At the r2SCAN level, Sr<sub>4</sub>HgO<sub>5</sub> (C2, monoclinic) shows a density of 6.05 g/cm³, an energy above competing phases of 42 meV/atom and a cohesive energy of 4.67 eV/atom.